[r2SCAN+rVV10] GaN(10-10), with one NH2 on each top Ga and one H on each top N, etch step *Ga + *NH2 + HBr(g) → *Ga-Br + NH3(g) (HBr turning NH2 into NH3), 0.99 nm² cell: Ga-Br distance in the product between the atoms that were meant to bond = 3.90 Å
[HSE06-D3(BJ)//r2SCAN+rVV10] β-ZrF4(100) slab, reaction Zr* + 4 F* + 3 HCl(g) → Zr vacancy + ZrFCl3(g) + 3 HF(g) at a top Zr atom (originally bonded to 6 F), 1.54 nm² supercell (remark: r2SCAN+rVV10 missed its lab check on which materials etch): net reaction energy per atom removed = 3.53 eV
[transition-state theory on rev-vdW-DF2//r2SCAN+rVV10] clean TiC(100), reaction SiMe3(NMe2) → C5H14NSi* + H* (by C-H scission; SiMe3(NMe2) = (dimethylamino)trimethylsilane), at a gas pressure of 10 Pa, in a 1.21 nm² simulation cell (remark: this method missed its lab check on sticking probabilities; the product can fall back, so it assumes a further step that takes 1 s; with estimated vibrations): log10(net TOF / s⁻¹) at 150 °C, without competing reactions = -17.1, log10(net TOF / s⁻¹) at 250 °C, without competing reactions = -16.9, log10(net TOF / s⁻¹) at 350 °C, without competing reactions = -16.7, log10(net TOF / s⁻¹) at 450 °C, without competing reactions = -16.6
[HSE06 ΔSCF on r2SCAN+rVV10 geometries] hydroxylated monoclinic HfO2(-111), with 2.3 terminal OH and 2.3 bridging OH per nm², C atom (in C8H13HfO; bonded to H, 2 C and Hf; one of 4 alike) of the adsorbed product of the step O-H* + Hf(MeCp)2Me(OMe) → O-Hf(MeCp)Me(OMe)* + MeCpH, coverage 0.76 per nm² (remark: not checked against measurements; the product may have lower forms): core-level C 1s binding-energy shift (relative to C bonded to H, 2 C and Hf in gaseous Hf(MeCp)2Me(OMe), 1.42, 1.42 and 2.50 Å from its heavy neighbours) = -0.17 eV
[r2SCAN+rVV10] clean TiN(100), bis(tert-butylimido)bis(dimethylamido)molybdenum adsorbed on a full inhibitor layer of butanethiol (bound by BuSH → C4H9S* + ½ H2; 5.6 per nm²), less one molecule per cell,, surface cell area 1.78 nm² (remark: its electronic state is in doubt; the reference layer relaxed to a lower form): closest-contact distance r_min from adsorbate H to inhibitor H = 2.15 angstrom, vertical distance of the precursor's Mo above the undisturbed layer's highest heavy atom = 3.5 angstrom, net Bader charge of the adsorbed molecule = 0.02 e
[HSE] tetragonal (P42/nmc) HfO2 doped with W on 12.5% of the cation sites and charge-compensating vacancies on 6.25% of the cation sites, σ = 0, single SQS configuration, Hf26W4O64 (remark: not checked against measurements; the tetragonal cell is distorted, and is tetragonal only on average): pseudocubic lattice parameter, shortest axis = 5.064 angstrom, intermediate axis length of the pseudocubic unit cell = 5.113 angstrom, max(apc, bpc, cpc) = 5.159 angstrom
[HISS] O interstitial defect in amorphous InGaZnO4, at a site where it rests at charge 0 as a peroxide ion, with O bonded to Ga at 1.88 Å, Zn at 1.98 Å, and O bonded to Zn at 2.02 Å, In at 2.45 Å, Fermi level at the conduction band minimum, against ½O2 (remark: a learned potential made the glass; not checked against measurements, and a related check on crystals missed; one site in one model): energy required to form the defect in charge state 0 = 0.87 eV
[r²SCAN] Os in P63/mmc, substrate-free layer, 0.47 nm thick, parallel to the (10-10) plane, conduction along [0001] at 300 K, 4 layers of atoms, each face ending in Os and cut 0.79 Å above the layer beneath (remark: not checked against measurements): Sharvin conductance per unit width with EF shifted by -0.2 eV = 9.70 G₀/nm, Sharvin conductance per unit width with EF shifted by -0.1 eV = 9.30 G₀/nm, Sharvin conductance per unit width with EF shifted by +0.1 eV = 10.6 G₀/nm, Sharvin conductance per unit width with EF shifted by +0.2 eV = 9.54 G₀/nm
[DD-PBE0 on HSE06 geometries] wurtzite AlN in P63mc, interstitial H, charge 0, spin 1/2, about C3v symmetry, nucleus: Al with 4 N at 1.89 to 1.92 Å and 1 H at 1.97 Å, 1.97 Å from the atom with the most spin, mean of 3 alike (remark: this charge is never the stable one; the isotropic part lacks core polarization): ²⁷Al isotropic hyperfine coupling constant = -12.4 MHz, ²⁷Al anisotropic hyperfine constant b (A∥ = a + 2b) = 1.38 MHz
[r2SCAN ΔSCF on r2SCAN+rVV10 geometries] Ru(0001) (clean surface), C atom (in C14H17Ru; bonded to 3 H and C) of the adsorbed product of the step Ru(EtCp)2 → C14H17Ru* + H* (Ru(EtCp)2 dissociates at a C-H bond of an ethyl's CH3), adsorbate coverage of 0.99 per nm² (remark: its lab check passed, but had no case like this; the product may have lower forms; the hole is probably overscreened in this small cell; a charge-transfer final state, so the main line may lie higher): C 1s binding energy (referenced to the Fermi level, calibrated to one measured line) = 285.98 eV
[HSE06 (relaxed in HSE06)] interstitial O2 in amorphous In-Zn-O (In:Zn = 1:1), at a site beside a void where it rests at charge 0 as a triplet O2 molecule, with O bonded to In at 2.60 Å, and O bonded to Zn at 2.29 Å, Zn at 2.40 Å, Fermi level at the conduction band minimum, against O2 gas (remark: a learned potential made the glass; not checked against measurements, and a related check on crystals missed; without dispersion; one site in one model; includes a lasting rearrangement of the glass): energy required to form the defect in charge state -1 = 1.00 eV
[ωB97M-V/SMD//B3LYP-D4 with no outer waters] aqueous [In(OH)4]⁻, tetrahedral, singlet: In IAO atomic charge = 1.60 e, average IAO charge per hydroxide ligand = -0.65 e, maximum hydrogen IAO charge = 0.378 e
[r2SCAN + T-matrix] InP, Si substituting for In (Si_In), in the q = +1 charge state (remark: not checked against measurements; the defect's scattering is probably a little low; a weak resonance can come from the cell's size): resonant frequency of phonon–defect scattering = 3.1 THz
[r²SCAN] In-Ga-Zn oxide (amorphous, 1:3:2 metal atomic ratio), Zn atom (bonded to 4 O; 3.03 Å from the defect) at interstitial H (charge +1; as a hydroxyl; nearest metals Zn at 2.5 Å, In at 2.7 Å, Zn at 2.8 Å, Ga at 3.0 Å and Zn at 3.0 Å) (remark: such values missed their lab check; a learned potential made the glass): ⁶⁷Zn NQCC (C_Q) = 18.9 MHz, electric field gradient asymmetry parameter = 0.00
[r2SCAN+rVV10] polar orthorhombic (Pca21) ZrO2 with Gd on 6.25% of the cation sites, Si on 3.12% of the cation sites and compensating vacancies on 1.56% of the O sites, stress-free, one quasi-random Zr29Gd2SiO63 cell, single domain, axis 1 the long one and 3 along the polarization as counted from fluorite (remark: not checked against measurements; functionals disagree widely): piezoelectric strain constant d33 = -1.0 pm/V, d33,f piezo coefficient of a clamped thin film (c-axis direction) = -1.87 pm/V
[r2SCAN+rVV10] short-circuited RuO2(100)/wz-AlN(0001)/RuO2(100) heterostructure with each electrode terminated by its O plane, 8 cation planes thick, rutile RuO2 strained to fit the film, single domain, at the interface that the polarization points toward (remark: not checked against measurements; an electrode reconstructed; an interface reacted): d_int (last cation plane of the film to first plane of the electrode) = 1.19 angstrom, corrugation of the electrode plane nearest the film = 2.61 angstrom, area-normalized Bader charge of the adjacent half-electrode = -7.15 e/nm², average net charge on the film's outermost nitrogen atoms from Bader analysis = -2.33 e, Δz_max of the film's N beyond its outermost cations = 1.31 angstrom
[r²SCAN] In-Ga-Zn oxide (amorphous, 10:1:1 metal atomic ratio), Zn atom (bonded to 4 O; 3.19 Å from the defect) at interstitial H (charge -1; as H on metal; nearest metals Zn at 1.8 Å, In at 2.0 Å, In at 2.1 Å, Zn at 3.2 Å and In at 3.3 Å) (remark: not checked against measurements; a learned potential made the glass; usually not the lowest form at this charge; without the cell's charged background, about 0.2 eV higher per unit of positive charge; with the core hole its sign may differ): Zn 1s binding energy shift in the initial-state approximation, relative to the Zn mean in the pristine film = -0.07 eV, initial-state chemical shift of the Zn 1s XPS binding energy from the same atom's defect-free value = -0.10 eV
[HSE06+D3(BJ)] O vacancy near the interface of amorphous SiO2 on single-layer MoS2, 2-coordinated site (all Si) in amorphous SiO2, 2.7 Å away from interface 1 (remark: one site in one model; shallow levels aren't counted): energetically favoured charge state with the Fermi level at the valence-band maximum of single-layer MoS2 = 2 e, equilibrium charge state (EF at the 1L-MoS2 CBM) = 0.00 e
[scalar-relativistic CCSD(T)] isolated neutral I–Au diatomic system, lowest electronic state found, head-on collision, vs. center-of-mass energy (remark: not checked against measurements): internuclear separation at closest approach for E = 1 eV = 1.997 angstrom, internuclear separation at closest approach for E = 3 eV = 1.915 angstrom, internuclear separation at closest approach for E = 10 eV = 1.752 angstrom, internuclear separation at closest approach for E = 30 eV = 1.542 angstrom, internuclear separation at closest approach for E = 100 eV = 1.279 angstrom, internuclear separation at closest approach for E = 300 eV = 1.036 angstrom
[PBE0-D3(BJ)//ωB97X-D3(BJ)] gaseous Pd(OH)2, name: dihydroxopalladium (remark: not checked against measurements): VIE = 9.86 eV, adiabatic ionisation energy = 9.56 eV, E(neutral) − E(anion) with both at the neutral equilibrium geometry = 2.11 eV, EA_ad = 2.29 eV, anion vertical electron detachment energy (VEDE) = 2.44 eV
[r2SCAN+rVV10] (Mg, Hf)-codoped wurtzite AlN (25% and 25% of cation sites, respectively) with alternating doped and undoped basal planes, Al24Mg12Hf12N48 supercell, cell shape and volume relaxed to zero stress: effective coordination number of N = 3.8, mean bond distance of N to its bonded neighbours = 1.976 angstrom
[optB86b-vdW] monolayer GaSe-type AlS on a polar monolayer of CuInP2S6, √3×√3 on 1×1 cells, rotated by 30°, the polar layer strained to fit, the polar layer's dipole towards GaSe-type AlS, which lies on its side with the Cu (remark: not checked against measurements): binding energy between the layers = 20.93 meV/Å², interlayer distance between facing atomic planes = 3.160 angstrom, electrostatic potential step ΔV (upper minus lower vacuum) = 0.494 V
[DD-PBE0] one N atom replacing one O atom in amorphous In-Ga-Zn oxide (In:Ga:Zn atomic ratio 3:1:2), nearest neighbors of the original O atom: Zn (1.93 Å), In (2.17 Å), Zn (2.22 Å), In (2.26 Å) (remark: a learned potential made the glass; not checked against measurements, and a related check on crystals missed; one site in one model): (-/+) transition level below the conduction band = 0.78 eV, (-/+) transition level above the valence band = 2.02 eV
[RPBE on rescaled rev-vdW-DF2 geometries] Ga substituting for one Ir atom 4.6 Å beneath the stepped Ir(211) surface (remark: the same calculation in rev-vdW-DF2 missed its lab check on pure metals): reaction energy of Ga-for-Ir substitution by GaH3 gas, with 3/2 H2(g) and solid Ir as by-products = -1.33 eV